## near-interface N_O plus F in an a-HfO2/a-In2O3 stack, 2.3 angstroms inside the In2O3 (amorphous) from interface 1
DFT-r2SCAN results
remark: one site in one model; includes a wider rearrangement of the stack; its depth differs with its charge; an unsure charge correction; not checked against measurements
binding energy (positive if bound) relative to a free F atom (charge +6 before and after): 4.67 eV

## adsorbate-free m-WO3(001), etch step SOCl2(g) → 2 Cl (each on 1 W) + SO (on 1 O) (SOCl2 breaking its S-Cl bond), surface unit cell of 1.08 nm²
HSE06-D3(BJ)//r2SCAN+rVV10 results
remark: not checked against measurements
activation barrier (from the adsorbed state): 0.93 eV
transition-state energy (relative to the separated reactants): 0.26 eV
reverse barrier: 0.46 eV
overall barrier (largest rise from any state to a later one): 0.93 eV